Calculated properties

GaAl2Sb3 [P6_3mc, no. 186]
functional: DFT (PBEsol)
formation energy: -0.12 eV/atom